According to vdW-DF3-opt1, orthorhombic strontium hafnium oxide Sr$_{2}$HfO$_{4}$ [Pbam, orthorhombic] (-3% isotropic strain within the (001) plane) has an average volume per atom of 14 A^3/atom.

According to PET-OMat-S (machine-learned potential), tetragonal magnesium molybdenum nickel carbide MgMoNi$_{2}$C [P4/mmm, tetragonal] has a modulus of rigidity (Hill average) of 85.21 GPa, an E$_{Hill}$ of 220.6 GPa, an elastic stiffness constant C$_{11}$ of 286.5 GPa, an elastic stiffness constant C$_{12}$ of 121.5 GPa, an elastic stiffness constant C$_{13}$ of 82.24 GPa and an elastic stiffness constant C$_{33}$ of 487.4 GPa.

According to r²SCAN, LaTlSe2 [R-3m] has a ΔE$_{f}$ of -1.7 eV per atom.

At the r²SCAN level, tetragonal Si$_{5}$GeSn$_{4}$ [I$\bar{4}$m2, tetragonal] shows a calculated VBM–CBM gap of 0.5 eV.

According to PET-OMat-S (machine-learned potential), cubic Sr$_{3}$PCl$_{3}$ [Pm$\bar{3}$m, cubic] has a modulus of rigidity (Hill average) of 22.12 GPa, an E$_{Hill}$ of 54.58 GPa, an elastic stiffness constant C$_{11}$ of 81.46 GPa, an elastic stiffness constant C$_{12}$ of 10.50 GPa, an elastic stiffness constant C$_{44}$ of 15.97 GPa and an isotropic Poisson ratio (VRH) of 0.234.

At the GGA-PBEsol level, RbFeO3 [R-3m] shows a DOS within ~0.4 eV of E$_{F}$ of 0.371 states/eV per atom, a modulus of rigidity (Hill average) of 36.35 GPa, an E$_{Hill}$ of 91.74 GPa, an elastic stiffness constant C$_{11}$ of 203.7 GPa, an elastic stiffness constant C$_{12}$ of 100.2 GPa and an elastic stiffness constant C$_{13}$ of 24.96 GPa.

According to MACE-MPA-0 (machine-learned potential), rhombohedral lead scandium oxide Pb$_{3}$Sc$_{4}$O$_{9}$ [R$\bar{3}$, rhombohedral] has an elastic stiffness constant C$_{44}$ of 41.88 GPa, an isotropic Poisson ratio (VRH) of 0.304, an isotropic aggregate V$_{P}$ of 5.357 km s⁻¹, an isotropic aggregate V$_{S}$ of 2.844 km s⁻¹ and a θ$_{D}$ from elastic constants of 390.4 K.

At the HISS level, orthorhombic mercury zinc selenide Hg$_{3}$ZnSe$_{4}$ [Amm2, orthorhombic] (pressure: 2 GPa) shows an average volume per atom of 26 A^3/atom.

According to r²SCAN, cubic Mg$_{2}$LiAg intermetallic [Fm$\bar{3}$m, cubic] (constrained to the Mg$_{2}$PtAg lattice) has a calculated VBM–CBM gap of 0.0 eV.

At the GGA-PBEsol level, Mg2CdZn3S6 [P3m1] (remark: doubtful) shows a directional harmonic mean hole mass ⟨1/m$_{h}$*⟩⁻¹ of 0.632 m_e.

At the AM05 level, rhombohedral Cu$_{3}$VS$_{3}$Se [R3m, rhombohedral] shows an average volume per atom of 20 A^3/atom.

According to SevenNet-l3i5 (machine-learned potential), Ni2Ge [P63/mmc] (remark: without LO-TO splitting) has a highest Γ-point phonon frequency of 274 cm^-1.